First-principles data

Task: estimate the DFT (PBEsol) result for C diffusing interstitially in niobium (Nb) (path: the lowest for long-range travel) (remark: this method makes the host too soft in shear; an unconfirmed saddle; this method missed its lab check).
Answer: slope of the migration barrier with tensile biaxial strain in the (110) plane (minimum over orientations) -42 meV/%, slope of the migration barrier with tensile biaxial strain in the (110) plane (maximum over orientations) 70 meV/%, slope of the migration barrier with tensile strain under uniaxial stress along [100] (minimum over orientations) -43 meV/% and slope of the migration barrier with tensile strain under uniaxial stress along [100] (maximum over orientations) 77 meV/%